Calculated properties

a Ga vacancy near the interface of Al2O3 on As-terminated In0.5Ga0.5As(001), 5.4 Å into the In0.5Ga0.5As from interface 1, the upper As-terminated (001) face of In0.5Ga0.5As against Al2O3, at a site bonded to 4 As by HISS (remark: one site in one model; a metastable level in HSE06; not converged with the cell's size; the same calculation in HSE06 missed its lab check) => -1/-2 CTL relative to the In0.5Ga0.5As VBM 0.70 eV